With r²SCAN, we obtain for the nitrogen-aluminum pair (N_O–Al_Ge) in argutite (GeO₂) (defect charge +4, C1 point symmetry) (remark: the defect has a further local mode, which wasn't calculated; further local modes may be missing) an average N–O bond length over 2 bonds to the defect N of 1.269 Å, an average Al–O bond length over 3 bonds to the defect Al of 1.731 Å and a net spin magnetic moment of 0 μB.